Q: What does r2SCAN+rVV10 give for zinc blende GaN with Sc on 16.7% of the cation sites (stress-free, one quasi-random Ga40Sc8N48 cell) (remark: not checked against measurements)?
A: The total energy relative to the wurtzite structure is 17.6 meV per formula unit.

Q: What does LDA give for Ca-Ge co-doped h-BN-like AlN (12.5% Ca, 12.5% Ge of cation sites), constrained to be planar (fully relaxed Al36Ca6Ge6N48 supercell, one special quasi-random structure) (remark: not checked against measurements)?
A: The total energy relative to the wurtzite structure is 223.5 meV per formula unit.

Task: estimate the LDA result for zinc blende AlN co-doped with 8.33% Ca and 8.33% Hf on the cation sites (fully relaxed Al40Ca4Hf4N48 supercell, one special quasi-random structure) (remark: not checked against measurements).
Answer: total energy relative to the wurtzite structure 59.1 meV per formula unit

Q: What does r2SCAN+rVV10 give for Mg-Si co-doped h-BN-like AlN (4.17% Mg, 4.17% Si of cation sites), constrained to be planar (fully relaxed Al44Mg2Si2N48 supercell, one special quasi-random structure) (remark: not checked against measurements)?
A: The total energy relative to the wurtzite structure is 224.2 meV per formula unit.

Task: estimate the PBEsol result for NaCl-type GaN with 4.17% Zn and 4.17% Si substitution on the cation sublattice (fully relaxed Ga44Zn2Si2N48 supercell, one special quasi-random structure) (remark: the same calculation in r2SCAN+rVV10 missed its lab check).
Answer: total energy relative to the wurtzite structure 843.5 meV per formula unit

Task: estimate the PBEsol result for rock salt GaN with Zn on 12.5% of the cation sites and Si on 12.5% of the cation sites (stress-free, one quasi-random Ga36Zn6Si6N48 cell) (remark: the same calculation in r2SCAN+rVV10 missed its lab check).
Answer: total energy relative to the wurtzite structure 777.8 meV per formula unit

Task: estimate the HSE06 on r2SCAN+rVV10 geometries result for Zr-doped rocksalt AlN with Zr on 12.5% of cation sites and charge-compensating cation vacancies on 4.17% (fully relaxed Al40Zr6N48 supercell, one special quasi-random structure) (remark: the same calculation in r2SCAN+rVV10 missed its lab check).
Answer: total energy relative to the wurtzite structure 215.1 meV per formula unit

Task: estimate the LDA result for rock salt Al0.75Sc0.25N with Si on 6.25% of the cation sites and compensating vacancies on 2.08% of the cation sites (stress-free, one quasi-random Al32Sc12Si3N48 cell) (remark: the same calculation in r2SCAN+rVV10 missed its lab check).
Answer: total energy relative to the wurtzite structure 73.8 meV per formula unit

Task: estimate the LDA result for NaCl-type GaN with 4.17% Mg and 4.17% Si substitution on the cation sublattice (fully relaxed Ga44Mg2Si2N48 supercell, one special quasi-random structure) (remark: the same calculation in r2SCAN+rVV10 missed its lab check).
Answer: total energy relative to the wurtzite structure 819.0 meV per formula unit

Q: What does r²SCAN give for NaCl-type Ga0.75Sc0.25N with In substituting 2.08% of the cations (fully relaxed Ga35Sc12InN48 supercell, one special quasi-random structure) (remark: the same calculation in r2SCAN+rVV10 missed its lab check)?
A: The total energy relative to the wurtzite structure is 524.9 meV per formula unit.

Task: estimate the LDA result for NaCl-type AlN with In substituting 25% of the cations (fully relaxed Al36In12N48 supercell, one special quasi-random structure) (remark: the same calculation in r2SCAN+rVV10 missed its lab check).
Answer: total energy relative to the wurtzite structure 394.8 meV per formula unit

Task: estimate the PBEsol result for NaCl-type Al0.83Sc0.17N with Lu substituting 2.08% of the cations (fully relaxed Al39Sc8LuN48 supercell, one special quasi-random structure) (remark: the same calculation in r2SCAN+rVV10 missed its lab check).
Answer: total energy relative to the wurtzite structure 125.4 meV per formula unit

Q: What does r²SCAN give for zinc blende GaN co-doped with 25% Zn and 25% Ti on the cation sites (fully relaxed Ga24Zn12Ti12N48 supercell, one special quasi-random structure) (remark: not checked against measurements)?
A: The total energy relative to the wurtzite structure is 23.5 meV per formula unit.

Task: estimate the r²SCAN result for cubic (zinc blende) Al0.67Sc0.33N with 4.17% cation substitution by Ti and 4.17% anion substitution by C (fully relaxed Al30Sc16Ti2C2N46 supercell, one special quasi-random structure) (remark: not checked against measurements).
Answer: total energy relative to the wurtzite structure 116.3 meV per formula unit

Task: estimate the LDA result for zinc blende GaN co-doped with 8.33% Sr and 8.33% Zr on the cation sites (fully relaxed Ga40Sr4Zr4N48 supercell, one special quasi-random structure) (remark: not checked against measurements).
Answer: total energy relative to the wurtzite structure 25.7 meV per formula unit

Task: estimate the r²SCAN result for calcium-doped ZnO, hexagonal BN-like polymorph with planarity enforced, 8.33% cation-site doping (fully relaxed Zn44Ca4O48 supercell, one special quasi-random structure) (remark: not checked against measurements).
Answer: total energy relative to the wurtzite structure 103.1 meV per formula unit

Task: estimate the PBEsol result for beryllium-doped ZnO, hexagonal BN-like polymorph with planarity enforced, 25% cation-site doping (fully relaxed Zn36Be12O48 supercell, one special quasi-random structure) (remark: not checked against measurements).
Answer: total energy relative to the wurtzite structure 183.9 meV per formula unit

Q: What does PBEsol give for cubic (zinc blende) Al0.67Sc0.33N with 8.33% cation substitution by Mg and 8.33% anion substitution by O (fully relaxed Al28Sc16Mg4N44O4 supercell, one special quasi-random structure) (remark: not checked against measurements)?
A: The total energy relative to the wurtzite structure is 113.2 meV per formula unit.

Task: estimate the r2SCAN+rVV10 result for zb-Al0.67Sc0.33N:In with In on 8.33% of cation sites (fully relaxed Al28Sc16In4N48 supercell, one special quasi-random structure) (remark: not checked against measurements).
Answer: total energy relative to the wurtzite structure 94.9 meV per formula unit

Q: What does PBEsol give for layered hexagonal GaN (layers constrained to be planar) with 41.7% of all cations replaced by Sc, exclusively in alternate basal planes (fully relaxed Ga28Sc20N48 supercell) (remark: not checked against measurements)?
A: The total energy relative to the wurtzite structure is 137.4 meV per formula unit.

Q: What does LDA give for cubic (zinc blende) AlN with 8.33% cation substitution by Hf and 8.33% anion substitution by C (fully relaxed Al44Hf4C4N44 supercell, one special quasi-random structure) (remark: not checked against measurements)?
A: The total energy relative to the wurtzite structure is 71.2 meV per formula unit.

Task: estimate the LDA result for NaCl-type AlN with B substituting 8.33% of the cations (fully relaxed Al44B4N48 supercell, one special quasi-random structure) (remark: the same calculation in r2SCAN+rVV10 missed its lab check).
Answer: total energy relative to the wurtzite structure 283.6 meV per formula unit

Q: What does LDA give for zb-Ga0.75Sc0.25N:In with In on 12.5% of cation sites (fully relaxed Ga30Sc12In6N48 supercell, one special quasi-random structure) (remark: not checked against measurements)?
A: The total energy relative to the wurtzite structure is 44.7 meV per formula unit.

Q: What does r2SCAN+rVV10 give for zinc blende GaN co-doped with 16.7% Zn and 16.7% Si on the cation sites (fully relaxed Ga32Zn8Si8N48 supercell, one special quasi-random structure) (remark: not checked against measurements)?
A: The total energy relative to the wurtzite structure is -16.5 meV per formula unit.

Task: estimate the HSE06 on r2SCAN+rVV10 geometries result for zb-Ga0.75Sc0.25N:La with La on 16.7% of cation sites (fully relaxed Ga28Sc12La8N48 supercell, one special quasi-random structure) (remark: not checked against measurements).
Answer: total energy relative to the wurtzite structure 58.3 meV per formula unit

Q: What does LDA give for Hf-doped rocksalt Al0.67Sc0.33N with Hf on 12.5% of cation sites and charge-compensating cation vacancies on 4.17% (fully relaxed Al24Sc16Hf6N48 supercell, one special quasi-random structure) (remark: the same calculation in r2SCAN+rVV10 missed its lab check)?
A: The total energy relative to the wurtzite structure is -57.2 meV per formula unit.

Task: estimate the r²SCAN result for layered hexagonal (held flat) Al0.75Sc0.25N with Ga on 25% of the cation sites (stress-free, one quasi-random Al24Sc12Ga12N48 cell) (remark: not checked against measurements).
Answer: total energy relative to the wurtzite structure 197.3 meV per formula unit

Task: estimate the LDA result for Ca-Ta co-doped h-BN-like GaN (16.7% Ca, 8.33% Ta of cation sites), constrained to be planar (fully relaxed Ga36Ca8Ta4N48 supercell, one special quasi-random structure) (remark: not checked against measurements).
Answer: total energy relative to the wurtzite structure 299.0 meV per formula unit

Q: What does LDA give for zb-ZnO:Mg with Mg on 66.7% of cation sites (fully relaxed Mg32Zn16O48 supercell, one special quasi-random structure) (remark: not checked against measurements)?
A: The total energy relative to the wurtzite structure is 42.2 meV per formula unit.

Task: estimate the r²SCAN result for boron-doped Al0.67Sc0.33N, hexagonal BN-like polymorph with planarity enforced, 2.08% cation-site doping (fully relaxed Al31Sc16BN48 supercell, one special quasi-random structure) (remark: not checked against measurements).
Answer: total energy relative to the wurtzite structure 100.5 meV per formula unit

Task: estimate the LDA result for Zn-W co-doped h-BN-like AlN (25% Zn, 8.33% W of cation sites), constrained to be planar (fully relaxed Al32Zn12W4N48 supercell, one special quasi-random structure) (remark: not checked against measurements; an electronic state is unsure; a structure has almost no gap, so the k-mesh may be too coarse).
Answer: total energy relative to the wurtzite structure 173.7 meV per formula unit

Q: What does HSE06 on r2SCAN+rVV10 geometries give for zinc blende Al0.67Sc0.33N with Lu on 2.08% of the cation sites (stress-free, one quasi-random Al31Sc16LuN48 cell) (remark: not checked against measurements)?
A: The total energy relative to the wurtzite structure is 113.7 meV per formula unit.